Simulation summary

Crystal; Symmetry; Functional; Result
tetragonal AgPtMg2Ba; I4mm, tetragonal; DFT (r2SCAN); worst-axis resistivity scaling figure of merit ρ_0 × λ 17.4 ×10⁻¹⁶ Ω m²
tetragonal RhFeSrAs2; I-4m2, tetragonal; DFT (r2SCAN); volume 20 Å³ per atom
KYP2Se6; P212121; r²SCAN+rVV10; electron band mass 1.20 m₀
monoclinic UH2I2Cl2; C2/m, monoclinic; hybrid DFT (HSE06); calculated band gap 3.0 eV
monoclinic PdCo2Zr8; C2/m, monoclinic; DFT (r2SCAN); "absorptive part of the interband relative permittivity at 0.5 eV 69; absorptive part of the interband relative permittivity at 0.75 eV 56; absorptive part of the interband relative permittivity at 1 eV 45; absorptive part of the interband relative permittivity at 1.25 eV 39; absorptive part of the interband relative permittivity at 1.5 eV 32; absorptive part of the interband relative permittivity at 2 eV 22"
tetragonal TiCeLiO4; P4/nmm, tetragonal; r²SCAN+U; net spin moment 0.1 μ_B/atom
orthorhombic C6H7BrN2O2; Fdd2, orthorhombic; r²SCAN+rVV10; "c-axis electron effective mass 3.1 m₀; electron effective mass along the b axis 15 m₀"
RbBi2Br7; P-1; r²SCAN+rVV10; DOS-weighted average of E − E_VBM over occupied Br 4p states -1.44 eV
monoclinic NbLi5O5; C2/c, monoclinic; hybrid DFT (HSE06); calculated band gap 5.5 eV
tetragonal AlGaIr2Ni2Ti2; P-4m2, tetragonal; DFT (r2SCAN); calculated band-gap energy (incl. SOC) 0.00 eV
tetragonal U2RaFr2O7; I4/mmm, tetragonal; hybrid DFT (HSE06); largest magnitude of the magnetisation integrated over one U-centred atomic sphere 0.83 Bohr magnetons
tetragonal Ag2ScSr; P4/mmm, tetragonal; DFT (r2SCAN); "absorptive part of the interband relative permittivity at 0.5 eV 70; absorptive part of the interband relative permittivity at 0.75 eV 28; absorptive part of the interband relative permittivity at 1 eV 13; absorptive part of the interband relative permittivity at 1.25 eV 12; absorptive part of the interband relative permittivity at 1.5 eV 7.8; absorptive part of the interband relative permittivity at 2 eV 8.8"
Sc2TiSnC; P4/mmm; DFT (r2SCAN); "optical absorption per unit volume of a small spherical particle in water between 400 and 700 nm 11 μm²/μm³; optical absorption per unit volume of a small spherical particle in water between 700 and 1350 nm 4.3 μm²/μm³"
RePOCl8; Pnma; r²SCAN+rVV10; "E_VBM − E_VBM(opposite spin) 1.03 eV; energy separation between the spin-up and spin-down conduction band minima 0.72 eV"
monoclinic Al9Si2O19B; Cm, monoclinic; DFT (r2SCAN); "bulk-to-shear modulus ratio 1.98; v_l 9.63 km s⁻¹; transverse sound velocity 5.29 km s⁻¹; Debye sound velocity v_D 5.89 km s⁻¹; T_D 800 K; minimum lattice thermal conductivity 2.3 W/m·K"
rhombohedral ytterbium borate; R-3c, rhombohedral; DFT (r2SCAN); Yb magnetic moment 0.93 Bohr magnetons